According to r²SCAN on r²SCAN+rVV10 geometries, a surface Ru atom (bonded to O and 9 Ru, and to Si of the adsorbate; 1.1 Å below the adsorbate-free surface's top heavy atom) beside the adsorbed product of the step Si2Cl6 → SiCl3* + SiCl3* (SiCl3 = trichlorosilyl) on Ru(0001) slab with an ordered (2×2) overlayer of O adatoms in threefold hcp positions (¼ monolayer) (coverage 0.99 per nm²) (remark: the product may have lower forms) has a net Bader charge of the ruthenium atom in the ground state of -0.11 e and a Ru Bader charge (core-hole state, incl. hole charge) of -0.41 e.